Computed values

Formula, Space group, Functional, Mean Bader charge (Li) [e], Mean Bader charge (Ca) [e], Mean Bader charge (U) [e], Mean Bader charge (Te) [e]
lithium calcium uranium telluride (Li2CaUTe4), "P2/m, no. 10", r2SCAN+rVV10, 0.90, 1.45, 1.77, -1.26